Calculated properties

Ag2Cu3F8 in C2/m by HSE -> max. abs. magnetic moment per Cu atom (within atomic spheres) 0.83 μ_B